{"compound": "CH2OH adsorbed on O-precovered Ir(111) with 9.7 O atoms per nm²", "system": "in-plane cell area 1.03 nm²", "method": "optB88-vdW//rev-vdW-DF2", "remark": "the same calculation in rev-vdW-DF2 missed its lab check on clean surfaces; the layer rearranges into a higher form than its reference, and a lower one may exist; the search may have missed a lower arrangement of the layer", "formation energy (against CH4(g), H2O(g) and H2(g)) [eV]": 1.21, "change in adsorption energy from the clean surface (positive if weaker) [eV]": 0.48}
{"compound": "interstitial O near the interface of Al2SiO5 on GaN(0001)", "system": "1.3 Å into the GaN from interface 2, the N face, (000-1), of GaN against Al2SiO5, bonded to 4 Ga at charge +2, bonded to 3 Ga at charge -2, Fermi level at the VBM of GaN, against O2 molecules", "method": "HISS", "remark": "one site in one model; not checked against measurements", "formation energy (charge +1) [eV]": -1.10, "formation energy (charge 0) [eV]": 0.40}
{"compound": "HCOO adsorbed on Ru(10-15) precovered with 0.6 cymene per nm²", "system": "1.69 nm² cell, cymene: p-cymene", "method": "optB88-vdW//rev-vdW-DF2", "remark": "the same calculation in rev-vdW-DF2 missed its lab check on clean surfaces; the search may have missed a lower arrangement of the layer", "formation energy (against H2O(g), CH4(g) and H2(g)) [eV]": -0.17}
{"compound": "CH2CH2I adsorbed on Rh(111) precovered with 1.3 hfac per nm²", "system": "1.57 nm² cell, hfac: hexafluoroacetylacetonate", "method": "rev-vdW-DF2", "remark": "this method missed its lab check on clean surfaces; an adsorbed state may be short-lived", "formation energy (against CH4(g), HI(g) and H2(g)) [eV]": 0.30}
{"compound": "TiCp2 adsorbed on Si-terminated C49-TiSi2(021) (axes a < c < b)", "method": "optB88-vdW//rev-vdW-DF2", "remark": "the same calculation in rev-vdW-DF2 missed its lab check; the surface itself rearranges", "formation energy (against Ti(s), CH4(g) and H2(g)) [eV]": 8.63}
{"compound": "vacancy on the Si site near the SiO2-on-4H-SiC(1-100) interface", "system": "2.1 Å into the 4H-SiC from interface 2, at a site bonded to 4 C, Fermi level at the VBM of 4H-SiC, against Si", "method": "DFT (r2SCAN)", "remark": "one site in one model; the defect moves or rebonds away from this site; includes a wider rearrangement of the stack; not checked against measurements", "formation energy (charge +2) [eV]": 3.43, "formation energy (charge +1) [eV]": 4.20, "formation energy (charge 0) [eV]": 6.34}
{"compound": "interstitial H near the interface of amorphous HfO2 on monolayer WSe2", "system": "5.3 Å into the amorphous HfO2 from interface 1, bonded to 1 O at charge +1, bonded to 3 Hf at charge -1, Fermi level at the VBM of monolayer WSe2, against H2 molecules", "method": "HISS", "remark": "one site in one model; its depth differs with its charge; not checked against measurements", "formation energy (charge +1) [eV]": -0.71}
{"compound": "Hf(CH3O)(MeCp)2(NH2) adsorbed on Hf/N-terminated HfN(100)", "method": "optB88-vdW//rev-vdW-DF2", "remark": "the same calculation in rev-vdW-DF2 missed its lab check", "formation energy (against Hf(s), CH4(g), H2O(g), NH3(g) and H2(g)) [eV]": 6.67}
{"compound": "PH2 on the mixed aluminum/ruthenium-terminated RuAl (110) surface", "method": "RPBE//rev-vdW-DF2", "remark": "the same calculation in rev-vdW-DF2 missed its lab check", "formation energy (against PH3(g) and H2(g)) [eV]": -1.59}
{"compound": "an O vacancy near the interface of amorphous Al2O3 on monolayer MoS2", "system": "3.7 Å into the amorphous Al2O3 from interface 1, at a site bonded to 3 Al, Fermi level at the VBM of monolayer MoS2, against O2 molecules", "method": "HISS", "remark": "one site in one model; not checked against measurements", "formation energy (charge 0) [eV]": 7.17}
{"compound": "interstitial O near the a-Al2O3/a-SiO2 interface", "system": "0.5 Å into the amorphous Al2O3 from interface 2, bonded to 1 O + 1 Si at charge +1, bonded to 1 Al + 1 Si at charge -2, Fermi level at the VBM of amorphous Al2O3, against O2 molecules", "method": "DFT (r2SCAN)", "remark": "one site in one model; not checked against measurements", "formation energy (charge 0) [eV]": 1.05}
{"compound": "H on Mo3Si(110), Si-terminated and precovered with 14.8 Si adatoms/nm²", "system": "in-plane cell area 1.35 nm²", "method": "rev-vdW-DF2", "remark": "this method missed its lab check on clean surfaces; the surface itself rearranges; the layer has a lower arrangement that the search missed", "formation energy (against H2(g)) [eV]": -0.25, "change in adsorption energy from the clean surface (positive if weaker) [eV]": -0.16}
{"compound": "TaH(NH2)Cp2 adsorbed on N-terminated ε-TaN(10-11)", "method": "RPBE//rev-vdW-DF2", "remark": "the same calculation in rev-vdW-DF2 missed its lab check; an adsorbate's ring lies on the surface, and has nearly left its metal", "formation energy (against Ta(s), CH4(g), NH3(g) and H2(g)) [eV]": 11.02}
{"compound": "adsorbed SiH2I on tetragonal WSi2(112) (Si termination, 18.5 W/nm² preadsorbed)", "system": "in-plane cell area 1.24 nm²", "method": "rev-vdW-DF2", "remark": "this method missed its lab check on clean surfaces; an adsorbed state may be short-lived; the layer is metastable", "formation energy (against SiH4(g), HI(g) and H2(g)) [eV]": -4.03}
{"compound": "Cl interstitial in amorphous In-Ga-O (In:Ga = 1:2)", "system": "at a site where it rests at charge -1 as a chloride ion, with Cl bonded to Ga at 2.18 Å, Fermi level at the conduction band minimum, against ½Cl2", "method": "DFT (r2SCAN)", "remark": "a learned potential made the glass; not checked against measurements; one site in one model; includes a lasting rearrangement of the glass", "formation energy (charge -1) [eV]": -0.79}
{"compound": "CC(O)CHC(CF2)O adsorbed on Al/Cu-terminated η2-CuAl(001) (axes b < c < a)", "method": "optB88-vdW//rev-vdW-DF2", "remark": "the same calculation in rev-vdW-DF2 missed its lab check", "formation energy (against CH4(g), H2O(g), HF(g) and H2(g)) [eV]": 6.25}